DFT results

## m-phase Hf0.5Zr0.5O2 (P21/c) containing strontium at 6.25% and tantalum at 12.5% of all cations, σ = 0, single SQS configuration, Hf13Zr13Ta4Sr2O64
r²SCAN+rVV10 results
effective coordination number of Ta: 6.3
mean interatomic distance from Ta to its bonded neighbors: 2.035 Å
effective coordination number of Hf: 6.6
mean interatomic distance from Hf to its bonded neighbors: 2.127 Å
effective coordination number of Zr: 6.7
mean interatomic distance from Zr to its bonded neighbors: 2.140 Å